Relaxed structures from a DFT study of interstitial O near the interface of amorphous Al2O3 on amorphous InGaZn4O7

They can include metastable forms and reference structures, such as a clean host or a free molecule. Learned potentials proposed many of the starting structures, and made any amorphous part.

A periodic cell (Al52Ga11In11O156Zn44, charge +2), relaxed in r2SCAN:
274
Lattice="11 0 0 0 11 0 0 0 25.5228" pbc="T T T"
O 2.196 0.32 0.026
Al 3.635 1.353 0.048
Zn 3.591 4.387 0.052
Zn 0.562 1.33 0.165
O 5.539 3.908 0.176
O 8.571 7.757 0.188
Zn 2.321 6.913 0.293
Al 10.691 4.589 0.353
Zn 10.538 7.906 0.424
Zn 5.101 8.643 0.38
Ga 6.661 0.506 0.511
O 7.013 9.735 0.597
In 7.562 5.827 0.652
O 3.218 8.817 0.785
Zn 8.628 2.323 1.402
O 3.003 5.597 1.451
O 6.02 7.207 1.453
O 3.974 1.872 1.711
O 10.429 1.559 1.815
O 6.892 1.365 2.126
O 7.762 3.997 2.056
O 0.853 7.611 2.106
In 7.747 8.461 2.128
O 10.845 4.48 2.152
In 5.718 3.193 2.263
Zn 4.471 6.51 2.385
Zn 1.35 5.722 2.557
O 8.701 6.623 2.608
Zn 2.363 8.863 2.592
Zn 10.687 10.892 2.74
Ga 3.051 0.944 3.026
O 9.534 9.363 2.988
O 1.667 10.662 3.023
Zn 0.321 2.776 3.153
O 4.865 4.86 3.335
Zn 10.461 7.649 3.505
In 8.933 4.813 3.631
O 3.798 7.898 3.633
O 6.956 9.601 3.688
Zn 6.316 0.611 3.839
O 2.147 2.403 3.805
O 4.391 10.975 3.838
O 5.516 2.475 4.374
O 1.936 5.471 4.445
Zn 5.262 8.943 4.43
In 3.394 3.846 4.636
Ga 8.668 10.004 4.629
O 10.174 3.352 4.707
O 10.292 0.168 4.784
Zn 5.723 5.751 4.838
O 0.937 8.38 4.855
Zn 1.084 10.335 5.028
O 9.935 6.321 5.062
Zn 2.614 7.296 5.083
O 7.547 5.009 5.271
O 7.689 0.439 5.389
O 6.336 7.376 5.604
Zn 4.278 0.517 5.704
In 0.356 4.822 5.729
Zn 9.418 1.562 5.901
Ga 8.123 6.845 5.916
O 8.899 8.657 5.877
In 6.438 3.232 6.143
O 4.631 4.623 6.084
O 2.419 0.168 6.169
O 5.064 9.749 6.202
O 1.79 3.527 6.602
In 10.769 7.96 6.574
Zn 1.471 1.594 6.945
O 3.29 7.712 6.858
Zn 6.633 10.778 6.91
O 5.385 1.439 7.049
O 8.184 2.469 7.134
Zn 5.341 8.15 7.262
O 0.563 6.154 7.418
Zn 2.782 9.58 7.423
O 10.664 1.443 7.564
O 0.802 9.357 7.644
O 8.683 6.822 7.744
Zn 4.655 5.081 7.954
O 6.245 4.025 8.198
Zn 2.298 6.797 8.222
O 6.691 9.542 8.42
Zn 9.702 2.855 8.538
Ga 1.92 3.751 8.454
O 5.56 6.715 8.546
Zn 4.198 1.175 8.577
Zn 0.017 10.809 8.61
Zn 6.969 2.311 8.749
O 2.475 2.023 8.819
Zn 7.286 5.599 8.848
Zn 10.216 5.717 8.905
O 3.839 10.269 8.943
O 3.058 5.056 9.042
In 8.362 8.476 9.099
O 8.771 4.457 9.348
O 0.354 3.975 9.367
O 9.465 10.135 9.657
O 5.673 1.391 9.916
O 2.426 7.599 9.923
O 8.534 2.025 10.041
Zn 5.667 10.249 10.074
O 10.392 7.141 10.222
Zn 5.551 7.352 10.35
O 1.102 10.896 10.254
O 7.522 7.084 10.399
In 2.801 9.544 10.687
Ga 8.524 0.36 10.789
In 2.078 1.615 10.95
Zn 3.182 4.947 11.027
Ga 1.029 7.221 11.041
Ga 8.388 3.641 11.092
O 4.761 8.832 11.244
O 3.608 3.067 11.324
O 6.57 3.925 11.348
Zn 0.312 4.349 11.338
O 7.143 10.351 11.343
Ga 5.363 2.5 11.36
Zn 10.728 9.931 11.403
Zn 8.951 6.957 11.732
O 3.423 0.237 11.819
O 9.537 4.923 11.85
O 1.587 5.719 12.027
O 1.166 8.774 12.016
O 0.656 2.622 12.106
O 9.716 0.377 12.181
O 5.399 6.367 12.155
O 4.35 5.444 12.472
O 9.432 8.666 12.633
O 8.419 2.599 12.868
Zn 6.755 5.151 12.907
Zn 7.809 9.674 13.041
O 5.585 1.646 13.087
Ga 10.152 1.949 13.111
Zn 4.819 8.082 13.074
Al 4.089 0.55 13.39
O 8.125 6.295 13.649
Zn 0.045 8.581 13.706
Zn 9.787 5.32 13.799
O 3.065 7.576 13.852
Al 2.082 6.088 14.011
Ga 7.106 2.292 14.136
Zn 1.53 2.71 14.136
Zn 4.327 3.32 14.067
O 6.467 8.454 14.118
O 3.17 1.712 14.234
O 2.674 4.403 14.243
O 0.288 6.683 14.243
O 4.275 10.005 14.326
O 0.208 1.226 14.378
O 10.541 3.709 14.396
O 6.254 4.004 14.389
O 7.233 10.813 14.582
O 1.273 9.641 14.817
Al 7.628 7.373 14.998
Al 2.888 8.939 14.957
Al 5.848 9.862 15.279
Al 0.388 0.001 15.547
O 7.857 1.939 15.805
O 9.112 7.822 15.863
O 9.732 10.419 15.945
Al 8.178 0.231 16.015
O 4.356 5.663 15.996
O 1.891 6.051 16.007
O 4.574 3.236 16.142
Al 10.768 3.771 16.127
Al 5.939 4.793 16.07
Al 0.244 6.734 16.079
Al 2.962 4.416 16.153
O 6.763 6.436 16.174
O 1.493 3.252 16.276
O 5.354 0.191 16.565
O 10.168 5.429 16.6
O 3.227 8.441 16.596
O 6.474 8.966 16.692
O 7.437 4.218 17.006
Al 9.769 8.981 16.994
O 0.916 0.545 17.054
Al 4.847 1.806 17.131
O 0.38 8.226 17.074
O 9.864 2.892 17.284
Al 3.51 6.498 17.385
Al 1.626 2.001 17.557
Al 7.975 2.574 17.559
Al 8.636 5.376 17.587
O 7.767 0.07 17.75
Al 6.435 7.481 17.771
Al 1.965 8.679 17.85
O 3.074 4.726 17.934
O 3.297 1.545 17.953
Al 6.12 10.281 18.002
O 6.177 2.386 18.203
O 5.043 6.547 18.401
O 7.811 6.628 18.533
O 2.447 7.208 18.628
O 9.501 9.464 18.679
O 2.248 10.067 18.85
O 1.111 2.945 18.952
O 8.787 1.944 19.14
Al 10.218 3.093 19.145
O 9.212 4.611 19.137
O 5.954 8.829 19.052
O 5.128 0.173 19.34
Al 8.965 0.177 19.269
Al 3.362 0.369 19.28
Al 2.529 4.194 19.511
Al 5.765 3.12 19.739
O 3.963 3.114 20.116
O 6.474 4.72 20.057
O 1.146 5.308 20.072
Al 5.201 5.952 20.064
O 0.744 8.429 20.144
Al 10.016 8.534 20.077
Al 8.184 5.654 20.168
O 10.696 0.279 20.274
Al 2.032 6.974 20.336
Al 1.203 10.162 20.436
O 9.321 7.034 20.471
O 3.583 5.59 20.634
Al 5.043 8.663 20.569
O 7.773 10.808 20.57
O 2.467 0.443 20.81
Al 6.132 0.365 20.898
O 10.55 3.048 20.976
O 3.312 8.355 20.979
O 5.935 2.094 21.167
O 5.864 7.177 21.179
Al 0.583 4.389 21.44
Al 10.762 1.444 21.694
O 9.552 9.211 21.667
O 5.303 9.997 21.667
Al 4.282 2.643 21.862
O 8.386 5.569 22.038
O 2.197 3.783 22.061
O 1.839 6.649 22.145
Al 9.037 7.316 22.203
Al 8.42 10.493 22.245
O 0.972 10.08 22.373
O 9.248 1.138 22.538
Al 3.3 5.353 22.515
Al 2.37 0.331 22.599
Al 2.976 8.091 22.75
O 3.983 1.161 22.79
O 4.725 4.101 22.824
O 6.845 0.337 22.994
O 1.084 1.623 22.967
O 10.802 4.835 22.983
O 7.639 7.962 23.007
Al 5.982 7.239 23.079
O 4.218 6.853 23.163
Al 8.97 4.594 23.347
O 10.438 7.509 23.3
O 7.565 3.398 23.403
Al 10.627 9.329 23.385
Al 5.08 10.574 23.397
Al 7.907 1.678 23.55
O 3.271 9.86 23.507
Al 0.818 6.37 23.661
Al 1.661 3.278 23.787
O 8.973 9.961 23.918
Al 6.054 4.235 24
O 2.305 5.114 24.111
O 5.769 8.882 24.106
O 6.538 5.902 24.215
O 1.936 7.885 24.225
Al 7.712 8.896 24.565
O 3.035 2.743 24.77
Al 2.132 9.575 25.027
O 5.063 0.416 25.099
O 0.41 3.173 25.119
O 9.083 4.745 25.135
O 0.307 9.562 25.106
O 8.023 1.488 25.277
O 0.365 6.153 25.443

A periodic cell (Al52Ga11In11O156Zn44, charge +2), relaxed in r2SCAN:
274
Lattice="11 0 0 0 11 0 0 0 25.5228" pbc="T T T"
O 2.194 0.319 0.035
Al 3.633 1.353 0.054
Zn 3.585 4.387 0.052
Zn 0.56 1.328 0.172
O 5.531 3.902 0.177
O 8.572 7.761 0.19
Zn 2.314 6.922 0.307
Al 10.692 4.587 0.357
Zn 10.538 7.906 0.422
Zn 5.101 8.646 0.383
Ga 6.661 0.51 0.511
O 7.014 9.739 0.596
In 7.566 5.832 0.656
O 3.218 8.822 0.788
Zn 8.626 2.328 1.405
O 3.001 5.598 1.453
O 6.021 7.213 1.459
O 3.969 1.873 1.717
O 10.427 1.563 1.821
O 6.889 1.375 2.123
O 7.757 4.003 2.059
O 0.853 7.613 2.104
In 7.752 8.47 2.127
O 10.844 4.483 2.156
In 5.711 3.198 2.264
Zn 4.47 6.512 2.384
Zn 1.349 5.724 2.56
O 8.699 6.628 2.605
Zn 2.355 8.873 2.592
Zn 10.698 10.9 2.755
Ga 3.045 0.949 3.034
O 9.538 9.371 2.988
O 1.667 10.664 3.043
Zn 0.315 2.78 3.158
O 4.858 4.861 3.337
Zn 10.459 7.656 3.506
In 8.923 4.821 3.636
O 3.794 7.908 3.625
O 6.961 9.63 3.672
Zn 6.323 0.629 3.843
O 2.143 2.411 3.808
O 4.396 10.985 3.839
O 5.521 2.48 4.38
O 1.934 5.482 4.449
Zn 5.257 8.971 4.389
In 3.385 3.854 4.643
Ga 8.67 10.02 4.623
O 10.164 3.357 4.711
O 10.296 0.18 4.791
Zn 5.716 5.754 4.838
O 0.923 8.377 4.857
O 9.923 6.325 5.058
Zn 2.607 7.316 5.076
Zn 1.073 10.329 5.073
O 7.54 5.018 5.281
O 7.699 0.462 5.386
O 6.336 7.396 5.556
Zn 4.287 0.531 5.705
In 0.348 4.831 5.725
Zn 9.417 1.578 5.907
Ga 8.115 6.858 5.914
O 8.886 8.667 5.863
O 4.631 4.626 6.087
O 2.435 0.188 6.177
In 6.434 3.243 6.157
O 5.109 9.779 6.169
O 1.78 3.526 6.589
In 10.746 7.965 6.579
O 3.29 7.762 6.843
Zn 1.466 1.6 6.942
Zn 6.658 10.808 6.921
O 5.387 1.45 7.056
O 8.175 2.474 7.149
Zn 5.346 8.191 7.2
O 0.557 6.165 7.409
Zn 2.746 9.602 7.459
O 10.665 1.469 7.57
O 0.761 9.436 7.567
O 8.7 6.85 7.741
Zn 4.656 5.097 7.963
O 6.239 4.042 8.215
Zn 2.308 6.797 8.187
Ga 1.906 3.765 8.438
O 5.598 6.755 8.427
O 6.692 9.561 8.425
Zn 9.696 2.873 8.546
Zn 4.2 1.185 8.58
Zn 0.009 10.838 8.631
O 2.492 2.057 8.85
Zn 6.968 2.337 8.775
Zn 7.281 5.616 8.865
Zn 10.212 5.728 8.906
O 3.844 10.281 8.945
O 3.034 5.078 8.995
In 8.36 8.487 9.118
O 0.349 3.99 9.368
O 8.765 4.471 9.356
O 9.468 10.146 9.673
O 2.343 7.691 9.843
O 5.664 1.414 9.93
O 8.537 2.036 10.052
Zn 5.672 10.271 10.094
O 10.375 7.146 10.231
Zn 5.512 7.422 10.222
O 1.115 10.922 10.262
O 7.486 7.092 10.401
In 2.814 9.563 10.699
Ga 8.534 0.375 10.812
In 2.105 1.643 10.967
Zn 3.154 4.94 11.035
Ga 1.028 7.245 11.023
Ga 8.407 3.649 11.11
O 4.778 5.918 11.218
Zn 0.332 4.366 11.338
O 4.766 8.812 11.262
Ga 5.382 2.505 11.391
O 3.639 3.119 11.433
O 6.602 3.909 11.401
Zn 10.743 9.951 11.413
O 7.146 10.375 11.357
Zn 8.936 6.956 11.732
O 3.449 0.258 11.817
O 9.559 4.93 11.849
O 1.627 5.745 12.015
O 1.169 8.785 12.021
O 0.688 2.647 12.122
O 9.75 0.406 12.178
O 5.023 6.058 12.62
O 9.426 8.676 12.621
O 8.442 2.601 12.885
Zn 6.714 5.169 12.929
Zn 7.783 9.644 13.039
O 5.604 1.627 13.107
Ga 10.178 1.969 13.131
Zn 4.797 8.002 13.066
Al 4.104 0.532 13.404
O 8.114 6.287 13.644
Zn 0.036 8.585 13.704
Zn 9.767 5.304 13.799
O 3.02 7.57 13.855
Al 2.048 6.085 14.031
Ga 7.122 2.298 14.141
Zn 1.567 2.71 14.135
Zn 4.338 3.26 14.12
O 6.447 8.415 14.113
O 2.736 4.426 14.214
O 0.258 6.683 14.224
O 3.184 1.673 14.273
O 4.271 9.981 14.328
O 0.229 1.227 14.386
O 10.555 3.71 14.393
O 6.242 3.983 14.413
O 7.234 10.768 14.594
O 1.265 9.633 14.831
Al 7.626 7.358 15.002
Al 2.879 8.929 14.961
Al 5.841 9.831 15.278
Al 0.39 0.002 15.555
O 7.862 1.918 15.806
O 9.121 7.816 15.856
Al 8.174 0.21 16.015
O 4.36 5.682 16.01
O 1.848 6.025 15.977
O 9.738 10.415 15.954
Al 10.777 3.77 16.122
Al 2.962 4.441 16.146
Al 5.931 4.783 16.091
Al 0.205 6.734 16.062
O 4.577 3.247 16.18
O 6.79 6.412 16.194
O 1.51 3.256 16.262
O 5.353 0.176 16.566
O 10.148 5.419 16.592
O 3.223 8.42 16.599
O 6.466 8.943 16.695
O 7.43 4.196 17.02
Al 9.77 8.975 16.997
O 0.914 0.551 17.063
Al 4.853 1.793 17.138
O 0.376 8.21 17.079
O 9.876 2.885 17.278
Al 3.539 6.507 17.409
Al 1.636 2.008 17.549
Al 7.982 2.556 17.559
Al 8.623 5.365 17.586
O 7.766 0.05 17.752
Al 6.449 7.471 17.787
O 3.067 4.743 17.933
Al 1.958 8.664 17.851
O 3.3 1.537 17.955
Al 6.119 10.268 18.002
O 6.184 2.361 18.213
O 5.06 6.54 18.423
O 7.823 6.621 18.548
O 2.457 7.206 18.637
O 9.502 9.451 18.684
O 2.24 10.058 18.844
O 1.121 2.95 18.944
O 8.798 1.93 19.133
Al 10.226 3.085 19.137
O 9.216 4.599 19.135
O 5.968 8.822 19.063
O 5.121 0.157 19.339
Al 8.966 0.165 19.269
Al 3.357 0.357 19.275
Al 2.531 4.195 19.511
Al 5.772 3.112 19.739
O 3.968 3.118 20.111
O 6.483 4.71 20.066
O 1.151 5.307 20.077
Al 5.212 5.943 20.084
O 0.748 8.422 20.147
Al 10.019 8.521 20.081
Al 8.197 5.641 20.174
O 10.695 0.271 20.275
Al 2.037 6.971 20.344
Al 1.2 10.157 20.435
O 9.338 7.018 20.482
O 3.588 5.588 20.642
Al 5.048 8.657 20.576
O 7.772 10.806 20.571
O 2.466 0.434 20.806
Al 6.128 0.359 20.892
O 10.557 3.041 20.969
O 3.317 8.352 20.985
O 5.931 2.086 21.167
O 5.869 7.173 21.192
Al 0.586 4.382 21.439
Al 10.762 1.439 21.693
O 9.548 9.204 21.667
O 5.306 9.994 21.671
Al 4.278 2.642 21.86
O 8.386 5.563 22.045
O 2.202 3.776 22.061
O 1.842 6.647 22.151
Al 9.039 7.31 22.209
Al 8.42 10.491 22.245
O 0.972 10.076 22.372
O 9.248 1.137 22.537
Al 3.302 5.35 22.52
Al 2.37 0.328 22.596
O 3.981 1.159 22.787
O 4.727 4.098 22.825
Al 2.979 8.088 22.756
O 6.847 0.333 23.002
O 1.084 1.619 22.966
O 10.804 4.827 22.983
O 7.641 7.956 23.015
Al 5.983 7.237 23.089
O 4.219 6.849 23.17
O 10.441 7.505 23.304
O 7.565 3.394 23.407
Al 8.972 4.588 23.352
Al 10.628 9.326 23.385
Al 5.081 10.575 23.399
O 3.27 9.86 23.51
Al 7.908 1.674 23.552
Al 0.821 6.365 23.665
Al 1.659 3.273 23.788
O 8.976 9.96 23.916
Al 6.054 4.231 24.005
O 2.302 5.108 24.111
O 5.768 8.881 24.109
O 6.537 5.898 24.224
O 1.938 7.882 24.23
Al 7.712 8.9 24.566
O 3.033 2.739 24.772
Al 2.132 9.576 25.028
O 5.061 0.418 25.101
O 0.408 3.169 25.122
O 9.084 4.744 25.139
O 0.307 9.561 25.105
O 8.028 1.488 25.28
O 0.366 6.15 25.445

A periodic cell (Al52Ga11In11O156Zn44, charge +1, net moment 1 μB), relaxed in r2SCAN:
274
Lattice="11 0 0 0 11 0 0 0 25.5228" pbc="T T T"
Al 3.63 1.365 0.039
Zn 3.567 4.397 0.055
Zn 0.558 1.338 0.185
O 5.519 3.899 0.175
O 8.569 7.761 0.175
Al 10.686 4.584 0.359
Zn 2.259 6.969 0.377
Zn 5.096 8.648 0.384
Ga 6.654 0.509 0.513
Zn 10.523 7.912 0.451
O 7.012 9.739 0.582
In 7.565 5.823 0.67
O 3.217 8.85 0.795
Zn 8.624 2.319 1.419
O 2.994 5.603 1.448
O 6.012 7.206 1.434
O 3.958 1.886 1.699
O 10.43 1.567 1.82
O 6.88 1.372 2.122
O 7.764 3.988 2.068
O 0.88 7.603 2.099
In 7.751 8.451 2.116
O 10.853 4.472 2.152
In 5.709 3.198 2.269
Zn 4.469 6.516 2.383
Zn 1.357 5.7 2.585
O 8.694 6.6 2.573
Zn 2.378 8.886 2.622
Zn 10.704 10.889 2.735
O 9.552 9.353 2.937
Ga 3.059 0.956 3.032
O 1.674 10.678 3.015
Zn 0.336 2.769 3.168
O 4.876 4.872 3.323
Zn 10.491 7.676 3.526
In 8.956 4.813 3.637
O 3.799 7.9 3.627
O 6.963 9.593 3.643
Zn 6.314 0.618 3.84
O 2.161 2.414 3.815
O 4.399 10.976 3.81
O 5.483 2.501 4.379
Zn 5.275 8.953 4.412
O 1.957 5.456 4.45
Ga 8.666 10.019 4.582
O 10.208 3.359 4.716
In 3.435 3.836 4.656
O 10.3 0.168 4.751
Zn 5.753 5.745 4.827
O 0.949 8.391 4.851
O 9.97 6.309 5.033
Zn 2.62 7.286 5.083
Zn 1.078 10.349 5.056
O 7.682 0.435 5.341
O 7.578 5.007 5.278
O 6.377 7.388 5.529
Zn 4.296 0.512 5.688
In 0.389 4.821 5.753
O 8.946 8.651 5.787
Zn 9.439 1.567 5.873
Ga 8.154 6.872 5.878
O 4.656 4.653 6.089
O 2.433 0.199 6.162
In 6.455 3.234 6.155
O 5.064 9.746 6.186
O 1.848 3.557 6.648
In 10.781 7.974 6.591
O 3.275 7.688 6.849
Zn 6.659 10.769 6.878
O 5.406 1.44 7.034
Zn 1.522 1.634 6.96
O 8.204 2.443 7.122
Zn 5.343 8.12 7.186
O 0.593 6.168 7.42
Zn 2.824 9.571 7.379
O 10.718 1.442 7.553
O 0.831 9.385 7.616
O 8.742 6.89 7.71
Zn 4.662 5.063 7.981
O 6.247 4.004 8.206
Zn 2.348 6.783 8.258
O 6.765 9.608 8.413
Zn 4.227 1.155 8.549
Zn 9.725 2.854 8.463
Ga 1.987 3.794 8.511
O 5.618 6.72 8.46
Zn 0.085 10.833 8.614
Zn 6.969 2.279 8.714
Zn 7.312 5.63 8.711
O 2.554 2.072 8.888
Zn 10.274 5.755 8.914
O 3.836 10.271 8.911
O 3.116 5.076 9.143
In 8.328 8.465 9.145
O 8.804 4.489 9.206
O 0.373 3.969 9.347
O 9.502 10.122 9.623
O 5.689 1.375 9.909
O 8.58 2.05 10.05
O 2.426 7.594 9.953
Zn 5.686 10.214 10.024
O 10.443 7.123 10.28
Zn 5.515 7.206 10.3
O 1.133 10.932 10.285
O 7.538 7.035 10.428
Ga 8.511 0.337 10.693
In 2.83 9.558 10.656
Ga 8.395 3.753 10.898
In 2.169 1.649 10.973
Ga 1.077 7.191 11.113
O 4.792 8.804 11.162
Zn 0.342 4.296 11.294
Zn 3.425 5.099 11.286
Zn 10.729 9.859 11.31
O 7.148 10.362 11.324
Ga 5.406 2.43 11.378
O 6.641 3.821 11.399
O 3.71 3.161 11.527
O 3.52 0.263 11.789
O 9.556 4.878 11.772
Zn 8.991 6.915 11.792
O 4.96 6.134 11.883
O 1.245 8.786 12.028
O 0.671 2.568 12.107
O 1.579 5.633 12.072
O 9.642 0.303 12.156
O 9.441 8.671 12.581
Zn 6.426 5.254 12.765
Zn 5.138 7.936 12.822
Ga 10.184 1.797 12.994
Zn 7.883 9.73 13.019
O 5.655 1.598 13.127
O 8.62 2.799 13.184
Al 4.125 0.496 13.4
O 8.003 6.14 13.609
Zn 9.337 4.739 13.737
Zn 0.065 8.72 13.658
Al 1.433 5.63 14.042
O 2.643 7.333 14.036
Zn 4.296 3.235 14.059
O 6.544 8.419 14.062
Ga 7.108 2.364 14.166
Zn 1.557 2.655 14.198
O 0.124 6.887 14.185
O 3.187 1.628 14.258
O 6.17 4.046 14.341
O 2.763 4.414 14.261
O 4.01 7.193 14.314
O 4.254 9.93 14.311
O 0.058 4.239 14.361
O 0.091 1.358 14.469
O 7.231 10.769 14.596
O 1.312 9.755 14.799
Al 7.646 7.29 14.945
Al 2.868 8.914 14.988
Al 5.84 9.808 15.232
Al 0.375 0.068 15.567
O 7.834 1.941 15.842
O 9.074 7.91 15.828
Al 10.906 6.893 15.946
O 9.719 10.48 15.943
Al 8.135 0.234 16.022
Al 5.883 4.804 16.044
O 1.38 5.702 16.013
O 4.258 5.737 16.062
O 4.609 3.299 16.194
Al 0.071 4.19 16.196
Al 2.952 4.416 16.165
O 6.732 6.439 16.169
O 1.615 3.167 16.269
O 5.353 0.21 16.534
O 9.91 5.588 16.543
O 3.111 8.342 16.618
O 6.313 8.924 16.684
O 7.363 4.231 16.98
O 0.31 8.272 17.04
Al 9.716 9.06 16.996
O 0.888 0.526 17.105
Al 4.877 1.821 17.143
O 10.014 3.155 17.187
Al 8.044 2.663 17.498
Al 3.527 6.524 17.527
Al 1.636 1.976 17.56
Al 8.532 5.39 17.594
O 7.746 10.937 17.738
Al 6.406 7.486 17.783
O 3.05 4.778 17.946
Al 1.867 8.658 17.868
O 3.315 1.529 17.952
Al 6.071 10.26 17.975
O 6.227 2.366 18.225
O 5.043 6.552 18.467
O 7.759 6.639 18.571
O 2.391 7.213 18.669
O 9.508 9.456 18.7
O 8.924 1.899 18.92
O 1.155 2.956 18.948
O 2.234 10.042 18.856
Al 10.27 3.143 19.053
O 9.126 4.58 19.129
O 5.953 8.831 19.072
Al 8.97 0.159 19.23
O 5.112 0.161 19.326
Al 3.348 0.346 19.268
Al 2.524 4.201 19.52
Al 5.767 3.116 19.734
O 3.968 3.128 20.108
O 6.463 4.713 20.088
O 1.125 5.31 20.082
Al 5.199 5.943 20.123
Al 10.004 8.518 20.088
Al 8.164 5.649 20.188
O 0.73 8.428 20.16
O 10.691 0.27 20.283
Al 2.006 6.976 20.372
Al 1.191 10.162 20.444
O 9.329 7.009 20.48
O 3.566 5.593 20.65
Al 5.04 8.659 20.584
O 7.789 10.872 20.557
O 2.465 0.433 20.806
Al 6.125 0.364 20.866
O 10.531 3.052 20.918
O 3.313 8.349 20.999
O 5.928 2.087 21.161
O 5.864 7.179 21.209
Al 0.559 4.377 21.436
Al 10.749 1.462 21.667
O 9.521 9.204 21.66
O 5.313 10.006 21.662
Al 4.278 2.642 21.855
O 2.183 3.782 22.047
O 8.368 5.569 22.051
O 1.83 6.654 22.164
Al 9.031 7.313 22.212
Al 8.425 10.517 22.236
O 0.966 10.072 22.381
O 9.246 1.162 22.536
Al 3.284 5.347 22.528
Al 2.36 0.333 22.598
O 3.975 1.161 22.781
O 4.717 4.1 22.82
Al 2.979 8.087 22.772
O 1.072 1.632 22.939
O 6.852 0.335 23.002
O 10.782 4.821 22.978
O 7.636 7.954 23.023
Al 5.977 7.236 23.106
O 4.213 6.839 23.176
O 10.441 7.509 23.294
O 7.549 3.395 23.407
Al 8.953 4.593 23.359
Al 10.626 9.326 23.397
Al 5.081 10.579 23.394
O 3.269 9.859 23.504
Al 7.904 1.679 23.562
Al 0.817 6.367 23.68
Al 1.647 3.277 23.779
O 8.977 9.97 23.908
Al 6.039 4.231 24.01
O 2.277 5.101 24.104
O 5.755 8.883 24.101
O 6.536 5.893 24.225
O 1.941 7.879 24.248
Al 7.713 8.908 24.563
O 3.03 2.75 24.754
Al 2.13 9.582 25.029
O 5.059 0.427 25.091
O 0.402 3.171 25.114
O 9.076 4.736 25.142
O 0.304 9.556 25.114
O 8.026 1.487 25.285
O 0.344 6.153 25.446
O 2.186 0.335 25.514
